DFT results

| compound | system | method | remark | log10 of the ratio of the uptake rate on Ru(0001) to that on Al2O3 at 250 °C |
|---|---|---|---|---|
| bare Ru(0001) vs. a-Al2O3 (7.2 OH/nm²) | initial uptake of isopropoxodimethylaluminium after the inhibitor acetic acid (100 Pa; a layer with a one-molecule gap in each cell wherever it stays), partial pressure of the precursor: 10 Pa | transition-state theory on r2SCAN+rVV10 (no better than guessing on published processes) | this method missed its lab check on sticking probabilities; first steps on ideal surfaces, not a film's selectivity; one patch of a glass that a learned potential made; the slab has a lower form; this approach missed its lab check on selectivity; uptake on Al2O3 may be too low; uptake on Ru(0001) may be too low | 6.7 |